[r2SCAN] ZrCu2Zn3 (space group P6/mmm): superconducting T_c for a Coulomb pseudopotential of 0.10 = 1.2 K, superconducting T_c for a Coulomb pseudopotential of 0.16 = 0.34 K
[r2SCAN] In6PdBa (space group P4/mmm, tetragonal): superconducting T_c for a Coulomb pseudopotential of 0.10 = 0.26 K, superconducting T_c for a Coulomb pseudopotential of 0.16 = 0.00 K
[PBEsol+SOC] CuAuSn (space group I4/mmm): superconducting T_c for a Coulomb pseudopotential of 0.10 = 0.62 K, superconducting T_c for a Coulomb pseudopotential of 0.16 = 0.14 K
[r2SCAN] SnAlHf4C2 (space group P-6m2, hexagonal): superconducting T_c for a Coulomb pseudopotential of 0.10 = 0.00 K, superconducting T_c for a Coulomb pseudopotential of 0.16 = 0.00 K